DFT results

According to r2SCAN meta-GGA, Cl at the Σ3 STGB (boundary plane (111), tilt axis [1-10]) in bcc W (interstitial dopant, areal concentration 5.75×10¹⁸ m⁻²) has a shortest Cl-W contact of 2.35 Å, a Bader charge on the chlorine solute of -0.97 e and a Δδn (normal expansion, relative to clean GB) of 0.51 Å.